{"formula": "rhombohedral rubidium potassium lead oxide RbKPb2O3", "sg": "R32", "xc": "DFT (r2SCAN)", "net moment [μB/atom]": 0.00}
{"formula": "rhombohedral Al4Sb2O9", "sg": "R-3", "xc": "DFT (r2SCAN)", "net moment [μB/atom]": 0.00}
{"formula": "orthorhombic mercury uranium oxide HgUO4", "sg": "Cmmm", "xc": "r²SCAN+rVV10", "net moment [μB/atom]": 0.00}
{"formula": "orthorhombic LuScMg3Cd3 intermetallic", "sg": "Pmm2", "xc": "DFT (r2SCAN)", "net moment [μB/atom]": 0.00}
{"formula": "Li2PtAu", "sg": "P4/mmm", "xc": "DFT (PBEsol)", "net moment [μB/atom]": 0.00}
{"formula": "elpasolite Cs2NaScF6", "xc": "DFT (r2SCAN)", "net moment [μB/atom]": 0.00}
{"formula": "rhombohedral AlSeCl7", "sg": "R3m", "xc": "r²SCAN+D4", "net moment [μB/atom]": 0.00}
{"formula": "monoclinic CrSiAs", "sg": "C2/m", "xc": "DFT (r2SCAN)", "remark": "the magnetic order is undecided", "net moment [μB/atom]": 0.17}